First-principles data

1. Bi<sub>4</sub>S<sub>4</sub>BrCl<sub>3</sub> (Pm, no. 6): PBE+D3(BJ) average nearest-neighbor distance around Br (CN = 2) 3.042 Å, average nearest-neighbor distance around Cl (CN = 2) 2.917 Å
2. Li<sub>4</sub>H<sub>8</sub>O<sub>4</sub>Br<sub>3</sub>Cl (Pm, no. 6): DFT (PBEsol) average nearest-neighbor distance around Br (CN = 2) 2.265 Å
3. H<sub>4</sub>MnO<sub>2</sub>Br<sub>2</sub> (C2/m, no. 12): DFT (r2SCAN) (remark: not the ground state) average nearest-neighbor distance around Br (CN = 2) 2.366 Å
4. As<sub>4</sub>S<sub>2</sub>Se<sub>2</sub>BrCl<sub>3</sub> (Pm, no. 6): PBE+D3(BJ) average nearest-neighbor distance around Br (CN = 2) 2.798 Å, average nearest-neighbor distance around Cl (CN = 2) 2.669 Å
5. CoBr2Cl (Cmcm): rev-vdW-DF2 average nearest-neighbor distance around Br (CN = 2) 2.397 Å
6. ordered AuBr<sub>0.75</sub>Cl<sub>0.25</sub> (Imm2, no. 44): DFT (PBEsol) average nearest-neighbor distance around Br (CN = 2) 2.406 Å
7. As<sub>2</sub>SSeBr<sub>2</sub> (P2<sub>1</sub>/m, no. 11): PBE+D3(BJ) average nearest-neighbor distance around Br (CN = 2) 2.795 Å
8. ordered CdBr<sub>1.5</sub>Cl<sub>0.5</sub> (Fmm2, no. 42): PBE+D3(BJ) average nearest-neighbor distance around Br (CN = 2) 2.622 Å